First-principles data

Within PBEsol, CaCu2Ge2 in I4/mmm is found to have a room-temperature resistivity of 9.8 μΩ-cm.
Within r2SCAN, RbCdScTe3 in R-3m is found to have an ion-clamped dielectric constant of 6.87, a lowest optical phonon frequency of 19 cm-1, a highest Γ-point phonon frequency including LO–TO splitting of 231 cm-1, a highest principal index of refraction of 2.73 and a max. principal BEC of Sc of 4.60 e.